Calculated properties

amorphous SiO₂ structure of typical density obtained via bond-switching moves, one H2 molecule, at the bottleneck of one simulation cell, within a ring of 9 Si and 9 O, centered 2.13 Å from the nearest atom of the unperturbed glass, shortest contact H···O 2.24 Å by rev-vdW-DF2 on r2SCAN+rVV10 geometries (remark: the same calculation in r2SCAN+rVV10 missed its lab check on average over such films; the glass is a bond-switching model) -> activation energy of permeability (peak of the lowest-barrier path across the glass, gas-phase reference) 0.45 eV, Ea for diffusion (highest transition state on the easiest route through the glass vs. the most stable site) 0.57 eV